DFT results

Crystal  Symmetry  Case  Method  Remark  Result
Ti4PdPt3Sn2Si2  Cmm2  -  rVV10  -  hole effective mass m<sub>h</sub>* harmonically averaged over directions 0.804 m_0
Zr<sub>4</sub>N<sub>4</sub>Cl<sub>3</sub>I  -  free-standing 2D crystal  r2SCAN+D3(BJ)-ATM  -  hole effective mass m<sub>h</sub>* harmonically averaged over directions 0.515 m_0
1T-HfS2  P-3m1  sheet, 1 layer  PBEsol  -  hole effective mass m<sub>h</sub>* harmonically averaged over directions 0.229 m_0
Mg<sub>7</sub>ZnS<sub>6</sub>SeTe  Cm  -  PBE  -  hole effective mass m<sub>h</sub>* harmonically averaged over directions 0.571 m_0; ΔE<sub>mix</sub> vs. Cm Zn<sub>8</sub>S<sub>6</sub>SeTe and Cm Mg<sub>8</sub>S<sub>6</sub>SeTe 9.496 meV atom⁻¹
Si<sub>5</sub>C<sub>3</sub>Ge<sub>2</sub>  C2  -  PBE  doubtful  hole effective mass m<sub>h</sub>* harmonically averaged over directions 0.505 m_0
Zn<sub>3</sub>CdS<sub>3</sub>Se  Cm  -  GLLB-SC  -  hole effective mass m<sub>h</sub>* harmonically averaged over directions 0.422 m_0
In2SeS  Pmn21  -  RPBE  -  hole effective mass m<sub>h</sub>* harmonically averaged over directions 0.307 m_0
CaMgMn<sub>3</sub>O<sub>8</sub>  Cm  -  r2SCAN  -  hole effective mass m<sub>h</sub>* harmonically averaged over directions 5.202 m_0; maximum atom-resolved spin moment 2.860 Bohr magnetons; ΔE<sub>mix</sub> vs. C2/m Ca<sub>2</sub>Mn<sub>3</sub>O<sub>8</sub> and C2/m Mg<sub>2</sub>Mn<sub>3</sub>O<sub>8</sub> 19.58 meV atom⁻¹